Computed values

crystal	space group	case	method	d_min(B–X) in bulk, X = any neighboring atom, charge state +1 [Å]	Löwdin partial charge of B in the bulk for the +1 charge state [e]
SiC	P63mc	interstitial B at the Si core of the basal 30° Shockley partial, 4H polytype, Burgers vector 1/3⟨1-100⟩, line along ⟨11-20⟩, glide plane (0001), core structure: glide set, with its core atoms paired along the line, one defect per 12.3 Å of line	DFT-r2SCAN	1.74	-0.25